DFT results

MgAl2SbAsSe4 (R-3m)
functional: vdW-DF3-opt2
average volume per atom: 25.2 A^3/atom

ScNaTe₂ (#164)
functional: r²SCAN
bulk modulus B0: 35 GPa

HfTe2O5F2 (Cmme)
functional: HSE06+D3
calculated energy band gap: 4.94 eV

Fe2Rh3Si (R-3m)
functional: r²SCAN
G-modulus: 87 GPa
tensile modulus: 229 GPa

Bi2IrO6 (P312)
functional: the learned potential PET-MAD, at its own relaxed structure and not DFT's
MLIP-relaxed volume: 13.95 A^3/atom
formation energy ΔEf with structures relaxed and evaluated by a machine-learned interatomic potential: -1.009 eV atom⁻¹
ΔE_MLIP vs. competing phases (all phases MLIP-relaxed): 59 meV/atom

Cr2Sn2S5 (Pc)
functional: r²SCAN+rVV10
enthalpy of formation: -0.78 eV atom⁻¹

CrMn₂S₃ (#15)
functional: HSE06
average volume per atom: 17.4 A^3/atom

VIn₂FeO₆ (#29)
functional: r²SCAN+U
bulk modulus B0: 187 GPa

Fe₃MnF₁₀ (#12)
functional: r²SCAN+U
density: 3.74 g/cm³
E_hull (compound itself excluded from the hull): 30 meV/atom

RuSn₂Se₆ (#12)
functional: r²SCAN+rVV10
enthalpy of formation: -0.44 eV atom⁻¹

Mo3Re2C (P4132)
functional: r²SCAN
calculated energy band gap: 0.00 eV

TiYLaO₅ (#14)
functional: r²SCAN
average volume per atom: 14.5 A^3/atom

RuY₂LuGdBr₅ (#1)
functional: r²SCAN
bulk modulus B0: 23 GPa

RhB (rhodium monoboride) (#194)
functional: PBEsol
enthalpy of formation: -0.43 eV atom⁻¹

IrRhMn₄ (#123)
functional: r²SCAN
enthalpy of formation: -0.39 eV atom⁻¹

FeCsO₂ (#15)
functional: r²SCAN+U
energy lowering from the trial's own spin structure to the most stable one found, whether collinear or non-collinear: 0.0 meV per magnetic atom
energy gain of noncollinear order at fixed geometry: 0.0 meV per magnetic atom
stabilisation energy of non-collinear magnetic order with respect to the lowest-energy collinear order: 0.0 meV per magnetic atom
noncoplanar stabilization energy relative to the most stable coplanar or collinear spin configuration: 0.0 meV per magnetic atom
energy of the FM state above the lowest magnetic order (collinear or noncollinear): 176 meV per magnetic atom
magnetisation μ₀M with spins free to rotate: 0.00 T